First-principles data

Within PET-MAD-S 1.6 (machine-learned potential), a substitutional Sn impurity at the Sb site (Sn_Sb) in AuSb (R-3m) (substituted fraction x = 1/14) is found to have a substitution energy of -0.1 eV.
Within MACE-MPA-0+D3(BJ) (machine-learned potential), Y substituting for Ti in TiO2-II (Pbcn) (1 in 8) is found to have a substitution energy of 0.4 eV.